DFT results

When an O atom (in C5H15N2O3Sn; bonded to O and Sn) of the adsorbed product of the step O-SnMe(NMe2)2* + O3 → O-Sn(NMe2)2(OOOMe)* (earlier: SnMe(NMe2)3 binds at O-H and loses NMe2 as HNMe2) on SiO<sub>2</sub>(101) (α-cristobalite, single SiOH: 4.9 nm⁻²) (adsorbed at an areal density of 0.61/nm²) is calculated with r2SCAN ΔSCF on r2SCAN+rVV10 geometries (remark: its lab check passed, but had no case like this; the product may have lower forms), the initial-state O 1s chemical shift referenced to the substrate signal is 1.31 eV.